First-principles data

We ran ωB97M-V with measured sublimation enthalpies and rev-vdW-DF2's formation energy of the solid on the reaction Ni(CH2CHCH2)Cp(g) + 2 SiH3CH3(g) → NiSi2(s) + 5 C2H2(g) + 6 H2(g) (remark: this method missed its lab check) and found that its reaction enthalpy at 298 K is 9.12 eV.

We ran DD-r²SCAN on the As_{O} defect in monoclinic Ga₂O₃ (4-fold Ga-coordinated O site, mean distance 2.01 Å, total magnetic moment 1 μB for q = +4 and 0 μB for q = +3) (remark: it has rearranged away from the named sites; one charge is never the lowest (negative U); an unsure charge correction; one vibration describes it poorly; the host also self-traps holes; such barriers missed their lab check, and real ones can be far lower) and found that its classical capture barrier from the configuration-coordinate curves (hole capture at charge +3) is 0.22 eV and its Marcus capture barrier (hole capture at charge +3) is 0.11 eV.